First-principles data

r²SCAN+rVV10 run on TiTa3Te3I5 (R3m, no. 160) finished: ΔHf = -0.56 eV per atom
r²SCAN run on half-Heusler HfIrSb (F-43m, no. 216) finished: elastic shear modulus = 79 GPa, Young's modulus E = 204 GPa
DD-RSH-CAM with spin-orbit coupling run on HgBe4I10 (I-4) finished: calculated VBM–CBM gap = 5.13 eV
r²SCAN+rVV10 run on BaPr3Cu4 (P3m1) finished: K0 = 36 GPa
r²SCAN+U run on Rb4PbTiO6 (Amm2) finished: ΔHf = -1.99 eV per atom
r²SCAN+rVV10 run on Lu5Sn3O (P63/mcm) finished: K0 = 90 GPa
r²SCAN+rVV10 run on Rb2Sn2O3 (R-3m, no. 166) finished: magnetization M = 0.00 μ_B/atom
r²SCAN run on BaLa2CoS5 (I4/mcm) finished: magnetization M = 0.00 μ_B/atom
r²SCAN run on Hf2ZrO6 (Imma, no. 74) finished: mass per unit volume = 7.11 g/cc, formation energy ΔEcp relative to the most competing phases = 39 meV atom⁻¹, energy of cohesion = 7.68 eV per atom
r²SCAN run on TiPtSi (F-43m, no. 216), temperature: 300 finished: lattice contribution to the c-axis thermal conductivity at 300 K from Boltzmann transport theory at the r2SCAN level = 28.94 W/m·K, r2SCAN isotope effect P = (κ_pure − κ_nat)/κ_nat on the lattice thermal conductivity at 300 K = 4.8 %
r²SCAN run on Ti3Mo3Ga2 (R32, no. 155) finished: mass per unit volume = 7.66 g/cc, formation energy ΔEcp relative to the most competing phases = 67 meV atom⁻¹, energy of cohesion = 4.87 eV per atom, N(EF) = 0.92 per eV per atom
r²SCAN+rVV10 run on ordered Hg0.25Zn0.75Te (Pmn2_1, no. 31) finished: mass per unit volume = 6.36 g/cc, formation energy ΔEcp relative to the most competing phases = 9 meV atom⁻¹, energy of cohesion = 2.39 eV per atom
r²SCAN+rVV10 with independent particles and G0W0's gap run on LiVWS4 (Pmma, no. 51), gap: G0W0, wavelength: 589, thickness: 30 finished: spread in the absorption edge across light polarizations = 0.68 eV, optical absorption coefficient α at 589 nm = 16.17 per μm, theoretical maximum solar cell efficiency for a film 30 nm thick = 13.3 %, high-frequency dielectric constant ε∞ in the independent-particle approximation = 11.83
r²SCAN+rVV10, for the best-conducting or the mean polarisation run on TaAs4 (C2/c, no. 15) (remark: above a zero of ε1 at 1.01 eV that is too damped to count) finished: lowest plasmon energy for the most conductive or the average polarisation = 19.67 eV
r²SCAN run on half-Heusler TaCoSb finished: magnetization M = 0.00 μ_B/atom
r²SCAN+rVV10 run on Nd2BiO2 (I4/mmm) finished: mass per unit volume = 7.94 g/cc, formation energy ΔEcp relative to the most competing phases = -94 meV atom⁻¹, N(EF) = 0.14 per eV per atom